First-principles data

aluminum nitride (AlN), Ge_Al-Ge_Al associate, charge +1, spin 1/2, about Cs symmetry, nucleus: Al with 4 N at 1.88 to 1.90 Å, 3.16 Å from the atom with the most spin, mean of 2 alike; hybrid DFT (HSE06) (remark: this charge is never the stable one); e²qQ/h of ²⁷Al: -2.20 MHz; asymmetry parameter η: 0.83; Voronoi atomic spin population ρ: 0.009 electrons; s-orbital spin population in the atom's PAW sphere: 0.001 electrons; p-projected spin magnetization within the atom's PAW sphere: 0.002 electrons; Nd↑ − Nd↓ in the atom's PAW sphere: 0.002 electrons
corundum (aluminium oxide), Os_Al, charge +2, spin 3/2, about C3 symmetry, nucleus: Al with 6 O at 1.82 to 2.03 Å, 3.6 Å from the atom with the most spin, mean of 3 alike; DD-PBE0 on HSE06 geometries; e²qQ/h of ²⁷Al: 3.90 MHz; Voronoi atomic spin population ρ: 0.004 electrons